Computed values

compound & space group & case & theory & remark & result \\
\hline
rhombohedral WS$_{2}$ & - & +2.4% (0001) biaxial strain, out-of-plane dimension fixed & GFN1-xTB (tight binding) & doubtful: it relaxed to a cell whose proportions differ from the given one's by over 8% & energy relative to the unstrained structure 14.41 meV atom⁻¹; ⟨σ$_{∥}$⟩ (tension positive) 5.402 GPa \\
rhombohedral SrMg$_{2}$TeO$_{6}$ & R$\bar{3}$, rhombohedral & at a pressure of 5 GPa & r²SCAN & without LO-TO splitting & maximum zone-center phonon frequency (no LO-TO splitting) 780 cm-1 \\